First-principles data

r2SCAN+U run on F7 Li1 Ni1 V1 in C2 finished: calculated least direct gap = 1.21 eV
DFT-r2SCAN run on EuPdGe in Pnma finished: formation energy = -0.8 eV/atom
r2SCAN+U run on Bi2 Co1 Mn1 O6 in P2₁/c finished: volume = 12 Å³/atom
r2SCAN+rVV10 run on Au1 Cl6 Cu1 K2 in I4/mmm finished: density = 3.67 g/cm³, energy above competing phases = 20 meV/atom, cohesive energy = 3.08 eV/atom